Calculated properties

compound; symmetry; system; theory; remark; surface energy [J/m2]
(1 0 0)-oriented Cd5S2Se2Te surface; Imm2; 4.3 Å thick film; r2SCAN; doubtful: it includes the strain energy of another functional's geometry; 0.30
(11-20)-oriented RuCoAl4 surface; R-3m; 8.1 Å thick film; PBEsol; -; 1.67